Simulation summary

PET-OMAD-S (machine-learned potential) gives GaAl3As4 in P-4m2 a modulus of rigidity (Hill average) of 36.53 GPa, an E_Hill of 92.62 GPa, a c11 of 123.2 GPa, a c12 of 25.92 GPa, a c13 of 50.28 GPa and a c33 of 98.48 GPa.
PBEsol predicts that ordered Mg0.5Cd0.5Se in #156 has a modulus of rigidity (Hill average) of 14.43 GPa, an E_Hill of 39.47 GPa, a c11 of 70.74 GPa, a c12 of 42.87 GPa and a c13 of 36.19 GPa.
PET-OMAD-S (machine-learned potential) gives NbHf2C2N in #107 a modulus of rigidity (Hill average) of 164.3 GPa, an E_Hill of 404.6 GPa, a c11 of 476.1 GPa, a c12 of 197.4 GPa, a c13 of 94.92 GPa and a c33 of 530.1 GPa.
PET-OMat-S (machine-learned potential) predicts that AlTiInP3 in #156 has a modulus of rigidity (Hill average) of 22.80 GPa, an E_Hill of 61.68 GPa, a c11 of 108.6 GPa, a c12 of 50.01 GPa, a c13 of 49.81 GPa and a c33 of 111.9 GPa.